Simulation summary

Q: What does optB86b-vdW on r2SCAN geometries give for La diffusion by exchange with a vacancy in hexagonal AlCTa$_2$ (space group P6$_3$/mmc) (substituting for Al, as a complex with a vacant Al site) (remark: not checked against measurements; an upper bound; activation energies built on it missed their lab check)?
A: The E$_m$ in the (001) plane is 1.07 eV and the highest transition-state energy among the impurity hops, referenced to the ground-state impurity–vacancy complex is 0.25 eV.

Task: estimate the r2SCAN ΔSCF on r2SCAN+rVV10 geometries result for an N atom (in a molecule with no bond to the surface; bonded to 2 C and Si; accepting an H bond from O) of intact adsorbed SiH3(NEt2) on α-cristobalite SiO$_2$(101) with 4.9 Q³ silanols/nm² (0.61 nm⁻² coverage) (remark: not checked against measurements).
Answer: core-level N 1s binding-energy shift (relative to N bonded to 2 C and Si in gaseous SiH3(NEt2)) 0.44 eV, initial-state part of the N 1s shift (relative to N bonded to 2 C and Si in gaseous SiH3(NEt2)) 1.21 eV and final-state (screening) part of the N 1s shift (relative to N bonded to 2 C and Si in gaseous SiH3(NEt2)) -0.77 eV

Task: estimate the RPBE//rev-vdW-DF2 result for the reaction CH3CH2OH* → CH3CH2O* + H* on Mo(110) precovered with 2.7 CH2CHCH2 per nm² (1.12 nm² cell) (remark: not checked against measurements).
Answer: reaction energy relative to isolated adsorbed species, without coadsorbate interactions -1.32 eV

Task: estimate the LDA on r2SCAN+rVV10 geometries result for a free-standing Hf$_{0.5}$Zr$_{0.5}$O$_2$ slab (parent phase: polar orthorhombic Pca21, orientation: (111), cation layers: 5) (each surface takes up 4 O as peroxide per 45 Å² cell, polar direction c, Hf and Zr ordered in alternate layers) (remark: not checked against measurements; includes the effect of the field from its faces' net charge).
Answer: slab energy in excess of the bulk crystal and free O$_2$ at 0 K, divided by the total area of both surfaces 1.635 J/m^2, total energy referenced to the bulk monoclinic (P21/c) crystal and isolated O$_2$ molecules at T = 0 K 506.4 meV per cation and chemisorption energy per O from O$_2$ as a peroxo species on the bare film (negative when favoured) 0.031 eV

Q: What does PBEsol give for rhenium grain-boundary diffusion along the CSL Σ5 (310)[001] symmetric tilt boundary in face-centred cubic rhodium (remark: the same calculation in r2SCAN missed its lab check)?
A: The migration energy of the Re–vacancy pair on Rh sites along [001] is 1.27 eV, the migration energy of the Re–vacancy pair on Rh sites along [1$\bar{3}$0] is 1.32 eV, the barrier to rhenium migration by an interstitial or interstitialcy mechanism along [001] is 0.43 eV and the barrier to rhenium migration by an interstitial or interstitialcy mechanism along [1$\bar{3}$0] is 0.77 eV.

Q: What does HSE06 ΔSCF on r2SCAN geometries give for a metal with a share of the trapped electrons at an O vacancy holding one H (charge -1; with two electrons trapped on metals) in amorphous Ga-Zn-O with Ga:Zn = 1:1 (remark: not checked against measurements; a learned potential made the glass; some sites may ionize in a larger cell; some sites aren't minima in HSE06; some sites include a lasting rearrangement of the glass)?
A: The Zn 2p binding energy shift scatter (1σ, 23 sites where the selected atom is Zn) is 0.37 eV.

Task: estimate the rev-vdW-DF2 result for N(CH$_3$)$_2$(a) → CH$_3$NCH$_2$(a) + H(a) on Ti$_5$Si$_3$(0001)-Si/Ti (remark: the saddle has no imaginary mode on a rigid slab; the program warned about an electronic state; the saddle is mainly another motion than the bond's breaking).
Answer: C-H bond length in the transition state (breaking bond) 1.84 angstrom, net charge on the adsorbate at the saddle point (Bader partitioning) -1.48 e and ZPE correction to the forward barrier -0.15 eV

Task: estimate the ωB97X-D3(BJ) result for the gas-phase protolysis Pt(NH2)2F4 + NH3 → Pt(NH2)3F3 + HF (remark: spin-contaminated; a species has a lower, rearranged form).
Answer: activation entropy at 298 K and 1 bar relative to the separated reactants on the singlet surface -168.7 J/(mol K) and zero-point energy correction to the activation enthalpy from separated reactants (singlet pathway) 12.2 kJ/mol